Calculated properties

O-covered Ru(0001) (θ = ¼ ML, hcp hollow, 2×2) versus amorphous HfO2 (6.7 OH per nm²), initial uptake of tetrakis(tert-butoxo)hafnium with no inhibitor, precursor partial pressure 10 Pa
functional: transition-state theory on rev-vdW-DF2//r2SCAN+rVV10 (no better than guessing on published processes)
remark: this method missed its lab check on sticking probabilities; first steps on ideal surfaces, not a film's selectivity; one patch of a glass that a learned potential made; the limits are for a further step that takes 1 s or no time; this approach missed its lab check on selectivity; uptake on O-covered Ru may be too high
lower limit of the log₁₀ uptake-rate ratio, O-covered Ru to HfO2, at 350 °C: -2.2
upper bound of the common logarithm of the ratio of the uptake rate on O-covered Ru to that on HfO2 at 350 °C: -0.6